InAlN2 (P-6m2) / LAK / calculated bandgap energy 1.6 eV; vs observed: Al0.5In0.5N (alloy, wurtzite, P63mc): optical gap 2.56 eV (film, sputtered on sapphire, degenerate n-type 10^20-10^21 cm-3, Burstein-Moss shifted)
CuPb2TeO6 (I4/m), +2% (001) biaxial strain, out-of-plane dimension fixed / PBE+U (remark: doubtful) / harmonic average of the effective mass of holes over crystal directions 0.812 m_0
ZrSnSe4 (I-4), +1.5% biaxial strain in the (110) plane / DFT-PBEsol / lattice parameter c 11.08 Å / ρ_calc 4.749 g cm⁻³ / mean nearest-neighbour (NN) spacing 2.539 Å / shortest center-to-vertex distance in the Sn coordination polyhedron 2.553 Å / longest Sn bond length in the first coordination shell 2.556 Å / relative change in the (110) interplanar spacing -1.259 %
Ga3In3P4Sb2 (P3m1) / DFT-HSE06 (remark: doubtful: the step to a band edge, which was taken from another method's bands, may not hold here) / calculated bandgap energy 0.0 eV
TaSSe (P63mc) / PBE+D3(BJ) / average volume per atom 20 Å³/atom
NiCuAl2 (P3m1) / SCAN / DOS within ~0.2 eV of E_F 0.396 states/eV per atom / average Fermi velocity 5.822 10⁵ m/s
MgCdZnSe3 (P3m1) / DFT-PBE / bulk modulus B 48 GPa
PbTiO2Se (P4/mmm), on the lattice of PbTiO2S / DFT-r2SCAN (remark: doubtful) / DOS within ~0.2 eV of E_F 0.054 states/eV per atom
SnHfSSe3 (P3m1) / PBE+D3(BJ) / single-crystal elastic constant C33 38.62 GPa / single-crystal elastic constant C44 11.34 GPa / ν_VRH 0.233
FeCu2H6 (Fm-3m) / DFT-PBEsol / E_f 0.2 eV per atom
Ti2SrBaO6 (P4mm), +3% equibiaxial strain in (001) / DFT-PBEsol (remark: doubtful; without LO-TO splitting) / highest-frequency Γ mode without LO–TO splitting 752 cm-1
Nb3TaAs2P2 (Cm), -2.4% [010] uniaxial strain, lateral dimensions fixed / PET-OMat-S (machine-learned potential) (remark: without LO-TO splitting) / highest-frequency Γ mode without LO–TO splitting 404 cm-1
L10 PtPd (P4/mmm), -0.5% biaxial strain in the (001) plane / DFT-PBEsol / DOS within ~0.2 eV of E_F 1.822 states/eV per atom / strain energy 0.627 meV/atom / mean in-plane normal stress in the tension-positive convention -1.139 GPa
PtTi2ZrSi4 (Pm), +3% uniaxial deformation along [010] / DFT-PBE / lattice constant a 5.261 Å / b lattice parameter 3.852 Å / lattice parameter c 6.247 Å / ρ_calc 6.535 g cm⁻³ / mean nearest-neighbour (NN) spacing 2.593 Å / shortest center-to-vertex distance in the Zr coordination polyhedron 2.687 Å
BaSb2O6 (P-31m) / HSE06@PBE / calculated direct gap E_g,dir 4.817 eV
Al3Ga5As4Sb4 (Cm) / DFT-PBE (remark: doubtful: it includes the strain energy of another functional's geometry) / E_f -0.2 eV per atom
ordered ZrSe1.5Te0.5 (Cm), +1% (100) biaxial strain, out-of-plane dimension fixed / r2SCAN+D3(BJ) / mean nearest-neighbour (NN) spacing 2.726 Å / shortest center-to-vertex distance in the Zr coordination polyhedron 2.678 Å / longest Zr bond length in the first coordination shell 2.915 Å
TlSbTi2O6 (Amm2) / mBJ / electron band mass 1.64 m_0
Pb4CrBi3O13 (R3m) / PBE+U / lattice constant a 7.835 Å / lattice parameter c 18.63 Å
Cd2BaS3 (Cmmm) / optB88-vdW / calculated bandgap energy 0.0 eV
ordered In0.75Al0.25N (Pm), -2% uniaxial deformation along [100] / DFT-r2SCAN / average volume per atom 14 Å³/atom
SnNiCo (P3m1) / DFT-PBEsol / ρ_calc 9.841 g cm⁻³ / mean nearest-neighbour (NN) spacing 2.495 Å / lattice constant a 4.212 Å / lattice parameter c 5.192 Å / average distance from the Sn site to its 11 nearest neighbors 2.646 Å
Mg2GeO4 (P-3m1), +0.8% uniaxial deformation along [11-20] / r2SCAN+D3(BJ) / electron band mass 0.40 m_0
Sn3HfO6 (P4/mmm) / DFT-PBEsol / minimum optical phonon frequency ω_min at the Γ point (imaginary modes negative) -172.2 cm-1